{"formula": "Al transport along the Σ9 (221) symmetric [11̄0]-tilt grain boundary in face-centered cubic Cu", "xc": "PBEsol", "remark": "the same calculation in r2SCAN missed its lab check", "activation energy for migration of the Al–vacancy pair on Cu sites along [11̄0] [eV]": 0.58, "activation energy for migration of the Al–vacancy pair on Cu sites along [114̄] [eV]": 0.58, "activation energy for migration of the Al interstitial or interstitialcy along [11̄0] [eV]": 0.36, "activation energy for migration of the Al interstitial or interstitialcy along [114̄] [eV]": 0.57}